| compound | space group | system | theory | result |
|---|---|---|---|---|
| Ru₂MgBa₃O₉ | P3̄m1 | - | r2SCAN meta-GGA | mean on-site interatomic force constant (IFC) for Ba 120 N/m; mean on-site interatomic force constant (IFC) for Mg 126 N/m; mean on-site interatomic force constant (IFC) for Ru 527 N/m; mean on-site interatomic force constant (IFC) for O 174 N/m |
| Tl2SiSe3 | P-1 | electrons | HSE06 + SOC | S (300 K, doping 1e+18 cm⁻³) -552 μV/K; S (300 K, doping 1e+19 cm⁻³) -357 μV/K; S (300 K, doping 1e+20 cm⁻³) -184 μV/K; S (300 K, doping 1e+21 cm⁻³) -60 μV/K |
| Zn₄RbP₃ | P4/mmm | at T = 300 K | r2SCAN meta-GGA | median group speed of heat-carrying modes in the direction of poorest heat conduction 1.5 km/s; median lifetime of heat-carrying phonons along the direction of lowest thermal conductivity 14 ps |
| BiPdMg | F4̄3m | - | r2SCAN meta-GGA | relative increase in electrical resistivity with temperature at 300 K 0.35 % per K; ρ(77 K) 2.1 uOhm cm; 300 K resistivity of a 8 nm line along the most conductive of the three axes 25 uOhm cm; current-weighted MFP at 300 K 12 nm; Drude relaxation time at 300 K 12 fs; electronic heat conductivity λe at 300 K by the Wiedemann–Franz–Lorenz law 66 W/(m K) |